Calculated properties

TiPt₃Al (No. 15) by DFT (r2SCAN) → field gradient Vzz (Ti) -1.18 ×10²¹ V/m², field gradient's asymmetry (Ti) 0.57, quadrupole coupling size (Ti) 7.02 MHz, highest NQR line (Ti) 1.45 MHz, field gradient Vzz (Al) 0.68 ×10²¹ V/m², field gradient's asymmetry (Al) 0.45
MgNi₄As₂ (No. 136) by DFT (r2SCAN) → field gradient Vzz (Mg) -0.94 ×10²¹ V/m², field gradient's asymmetry (Mg) 0.62, quadrupole coupling size (Mg) 4.55 MHz, highest NQR line (Mg) 1.28 MHz, field gradient Vzz (Ni) -1.61 ×10²¹ V/m², field gradient's asymmetry (Ni) 0.35
C₁₁H₉NO₄ (No. 4) by r2SCAN+rVV10 → field gradient Vzz (N) -7.18 ×10²¹ V/m², field gradient's asymmetry (N) 0.20, quadrupole coupling size (N) 3.55 MHz, highest NQR line (N) 2.84 MHz
Ta₃Mo₂Mn (No. 65) by DFT (r2SCAN) → field gradient Vzz (Mn) -1.43 ×10²¹ V/m², field gradient's asymmetry (Mn) 0.12, quadrupole coupling size (Mn) 11.4 MHz, highest NQR line (Mn) 3.41 MHz
Ta₂MoSi₆ (No. 21) by DFT (r2SCAN) → field gradient Vzz (Ta) -8.68 ×10²¹ V/m², field gradient's asymmetry (Ta) 0.28, quadrupole coupling size (Ta) 665 MHz, highest NQR line (Ta) 141 MHz, field gradient Vzz (Mo) -2.86 ×10²¹ V/m², field gradient's asymmetry (Mo) 0.87
TiPd₈In₂ (No. 12) by DFT (r2SCAN) → field gradient Vzz (Ti) -0.53 ×10²¹ V/m², field gradient's asymmetry (Ti) 0.98, quadrupole coupling size (Ti) 3.16 MHz, highest NQR line (Ti) 0.607 MHz, field gradient Vzz (In) -4.64 ×10²¹ V/m², field gradient's asymmetry (In) 0.19
Ba₂Ag₃Au₄In (No. 115) by DFT (r2SCAN) → field gradient Vzz (Ba) -2.26 ×10²¹ V/m², field gradient's asymmetry (Ba) 0.45, quadrupole coupling size (Ba) 12.9 MHz, highest NQR line (Ba) 6.65 MHz, field gradient Vzz (In) -3.80 ×10²¹ V/m², field gradient's asymmetry (In) 0.00
C36H28N2NiO2 (P-1) by r2SCAN+rVV10 → field gradient Vzz (N) 3.37 ×10²¹ V/m², field gradient's asymmetry (N) 0.74, quadrupole coupling size (N) 1.67 MHz, highest NQR line (N) 1.56 MHz, field gradient Vzz (Ni) -15.5 ×10²¹ V/m², field gradient's asymmetry (Ni) 0.52
Rb₂FePu₃O₁₂ (No. 12) by r2SCAN+U → field gradient Vzz (Rb) -0.55 ×10²¹ V/m², field gradient's asymmetry (Rb) 0.32, quadrupole coupling size (Rb) 1.78 MHz, highest NQR line (Rb) 0.905 MHz, field gradient Vzz (Fe) 3.84 ×10²¹ V/m², field gradient's asymmetry (Fe) 0.20
TlCaScBr₆ (No. 163) by r2SCAN+rVV10 → field gradient Vzz (Tl) -0.52 ×10²¹ V/m², field gradient's asymmetry (Tl) 0.00, field gradient Vzz (Ca) 0.46 ×10²¹ V/m², field gradient's asymmetry (Ca) 0.00, quadrupole coupling size (Ca) 0.454 MHz, highest NQR line (Ca) 0.097 MHz
LiCoAlF₆ (No. 102) by r2SCAN+U → field gradient Vzz (Li) 0.052 ×10²¹ V/m², field gradient's asymmetry (Li) 0.87, quadrupole coupling size (Li) 0.050 MHz, highest NQR line (Li) 0.028 MHz, field gradient Vzz (Co) -10.0 ×10²¹ V/m², field gradient's asymmetry (Co) 0.21
NbSiTe (P4/nmm) by r2SCAN+rVV10 → field gradient Vzz (Nb) -2.23 ×10²¹ V/m², field gradient's asymmetry (Nb) 0.00, quadrupole coupling size (Nb) 17.3 MHz, highest NQR line (Nb) 2.88 MHz, field gradient Vzz (Si) -4.64 ×10²¹ V/m², field gradient's asymmetry (Si) 0.00
FeGa2Al6 (P-62m) by DFT (r2SCAN) → field gradient Vzz (Fe) 4.09 ×10²¹ V/m², field gradient's asymmetry (Fe) 0.01, field gradient Vzz (Ga) 7.33 ×10²¹ V/m², field gradient's asymmetry (Ga) 0.00, quadrupole coupling size (Ga) 30.3 MHz, highest NQR line (Ga) 15.1 MHz
WCrP (No. 62) by DFT (r2SCAN) → field gradient Vzz (W) -12.0 ×10²¹ V/m², field gradient's asymmetry (W) 0.29, field gradient Vzz (Cr) 2.46 ×10²¹ V/m², field gradient's asymmetry (Cr) 0.11, quadrupole coupling size (Cr) 8.91 MHz, highest NQR line (Cr) 4.46 MHz
MgIn₅Sn (No. 123) by DFT (r2SCAN) → field gradient Vzz (Mg) 0.06 ×10²¹ V/m², field gradient's asymmetry (Mg) 0.00, quadrupole coupling size (Mg) 0.304 MHz, highest NQR line (Mg) 0.091 MHz, field gradient Vzz (Sn) 3.32 ×10²¹ V/m², field gradient's asymmetry (Sn) 0.00
VFeNiRh (No. 47) by DFT (r2SCAN) → field gradient Vzz (Ni) 1.77 ×10²¹ V/m², field gradient's asymmetry (Ni) 0.76, quadrupole coupling size (Ni) 6.92 MHz, highest NQR line (Ni) 3.78 MHz, field gradient Vzz (Rh) -5.35 ×10²¹ V/m², field gradient's asymmetry (Rh) 0.12